Simulation summary

When a Mn atom occupying a Si lattice site (Mn$_\text{Si}$) in 4H-SiC in P6$_3$mc (4H polytype, charge -2, spin 5/2, on the hexagonal site of Si, about C3v symmetry, nucleus: C with 4 Si at 1.88 to 1.90 Å, 3.61 Å from the atom with the most spin, mean of 3 alike) is calculated with r²SCAN on HSE06 geometries (remark: in a test radical the isotropic part was over 25% off the all-electron value), the isotropic ¹³C hyperfine coupling a is 0.59 MHz and the axial ¹³C hyperfine coupling b (A∥ = a + 2b) is 0.37 MHz.